Y2Pd9Sb (P4/mmm); r²SCAN; energy of formation -0.72 eV/atom
ScIrGe (P-62m); r²SCAN; electrons per atom (filled shells, Ge 4p) 3.1; band centre from the Fermi level (filled shells, Ge 4p) -3.67 eV
Li3ScPu2Te6 (C2/m); r2SCAN+rVV10 shifted to the HSE06 gap; refractive index at 589 nm (nearly perpendicular to the ab plane) 2.98; refractive index at 589 nm (at 10° from a) 3.21; refractive index at 589 nm (along b) 3.38
Hf2SbAs (P6_3/mmc); r²SCAN; states at the Fermi level per eV per atom of its element (Hf 5d) 0.42; states at the Fermi level per eV per atom of its element (Sb 5s) 0.005; states at the Fermi level per eV per atom of its element (Sb 5p) 0.032; states at the Fermi level per eV per atom of its element (As 4s) 0.001; states at the Fermi level per eV per atom of its element (As 4p) 0.021
Al4(P2S6)3 (C2); r2SCAN+rVV10 shifted to the HSE06 gap; refractive index at long wavelengths 2.46; electronic permittivity 6.06; refractive index at 589 nm 2.58; birefringence at long wavelengths 0.362; birefringence at 589 nm 0.428; Abbe number 17
La2InGa2 (Cmmm); r²SCAN; electrons per atom (filled shells, In 5p) 2.0; band centre from the Fermi level (filled shells, In 5p) -1.58 eV; electrons per atom (filled shells, Ga 4s) 1.0; band centre from the Fermi level (filled shells, Ga 4s) -6.45 eV; electrons per atom (filled shells, Ga 4p) 2.2; band centre from the Fermi level (filled shells, Ga 4p) -2.20 eV
Cs2KCrF6 (Fm-3m); r2SCAN+U; Curie Weiss temperature -0.65 K
Ca2(Cl2)(SO4)2 (C2/m); r²SCAN; mean electron mass 2.90 m_e